Calculated properties

With r2SCAN+rVV10, we obtain for AlCl3 on the Si(100)-(2×1):H surface, one H on every dimer atom (undissociated, 0.85 molecules/nm²) an E_def,surf of 0.11 eV, a molecular deformation energy on adsorption of 0.19 eV, an interaction energy of the deformed adsorbate and surface of -1.04 eV, a nonlocal dispersion contribution to the adsorption energy of -0.31 eV, an adsorption-induced change in zero-point energy of 0.02 eV and a highest-frequency harmonic mode of the adsorbate of 588 1/cm.
Calculations on HCHO adsorbed on fluorinated α-Al2O3(0001), with 15.3 bridging F per nm² (coverage 0.73 per nm², intact) with r2SCAN+rVV10 yield an E_def,surf of 0.02 eV, a molecular deformation energy on adsorption of 0.00 eV, an interaction energy of the deformed adsorbate and surface of -0.22 eV, a nonlocal dispersion contribution to the adsorption energy of -0.11 eV, an adsorption-induced change in zero-point energy of 0.03 eV and a highest-frequency harmonic mode of the adsorbate of 2929 1/cm.
Calculations on ClF3 on α-cristobalite SiO2(101) with 2.4 trimethylsiloxy and 2.4 OH groups per nm² (undissociated, 0.61 molecules/nm²) with r2SCAN+rVV10 (remark: distant slab atoms move, so it may depend on the cell's size; one of several forms of this termination; at best metastable, as a reacted form is lower in r2SCAN+rVV10) yield an E_def,surf of 0.15 eV, a molecular deformation energy on adsorption of 0.05 eV, an interaction energy of the deformed adsorbate and surface of -0.91 eV, a nonlocal dispersion contribution to the adsorption energy of -0.29 eV, an adsorption-induced change in zero-point energy of 0.02 eV and a highest-frequency harmonic mode of the adsorbate of 707 1/cm.
With r2SCAN+rVV10, we obtain for acetylacetone (enol) adsorbed on hydroxylated monoclinic HfO2(-111), with 2.3 terminal OH and 2.3 bridging OH per nm² (undissociated, 0.76 molecules/nm²) (remark: at best metastable, as a reacted form is lower in r2SCAN+rVV10; a bond of the surface opens) an E_def,surf of 3.05 eV, a molecular deformation energy on adsorption of 2.71 eV, an interaction energy of the deformed adsorbate and surface of -7.28 eV and a nonlocal dispersion contribution to the adsorption energy of -0.53 eV.